low-density amorphous structure of InGaZnO₄ at 5.24 grams per cubic centimetre, O atom (bonded to 1 Ga and 2 Zn; 3.77 Å from the defect) at interstitial H (charge -1; as a hydroxyl; nearest metals Ga at 2.4 Å, Zn at 2.5 Å, Zn at 2.5 Å, In at 2.6 Å and In at 3.1 Å)
functional: r2SCAN
remark: not checked against measurements; a learned potential made the glass; metals trap two of the electrons, and in HSE06 such forms are almost never as stable as charge +1; includes a lasting rearrangement of the glass; without the cell's charged background, about 0.2 eV higher per unit of positive charge; with the core hole its sign may differ
initial-state ΔBE(O 1s) vs. the O mean in the defect-free film: -0.53 eV
initial-state O 1s core-level binding energy shift relative to the same atom in the defect-free structure: -0.15 eV